First-principles data

We ran DFT-HSE06 on Ag$_2$NiAu (space group P4/mmm) (under 4.5 GPa) and found that its avg. Fermi velocity v$_F$ is 7.918 10⁵ m/s.

When TiZnPb$_2$ (space group P4/mmm) is calculated with WC (remark: doubtful), the avg. Fermi velocity v$_F$ is 4.896 10⁵ m/s.

We ran DFT (LDA) on AuPTe (space group Cm) and found that its avg. Fermi velocity v$_F$ is 6.689 10⁵ m/s.

When L12 TiPt$_3$ (space group Pm$\bar{3}$m) (ε_[001] = +0.5%, uniaxial) is calculated with TPSS, the avg. Fermi velocity v$_F$ is 2.384 10⁵ m/s, the ΔE vs. the undeformed cell is 0.205 meV/atom and the axial stress under uniaxial loading (tensile positive) is 1.110 GPa.

We ran LDA (VWN) on VPt$_3$ (space group Pm$\bar{3}$m) ((001) plane strained biaxially by +3%) (remark: doubtful) and found that its avg. Fermi velocity v$_F$ is 2.395 10⁵ m/s.

We ran DFT-PBEsol on Hf$_2$InN (space group R$\bar{3}$m) (remark: doubtful) and found that its avg. Fermi velocity v$_F$ is 4.520 10⁵ m/s.

We ran DFT-r2SCAN on ZrPo (space group P63/mmc) (remark: doubtful) and found that its avg. Fermi velocity v$_F$ is 3.609 10⁵ m/s.

We ran DFT (LDA) on hafnium nitride (HfN) (space group P6$_3$/mmc) (remark: doubtful) and found that its avg. Fermi velocity v$_F$ is 4.980 10⁵ m/s.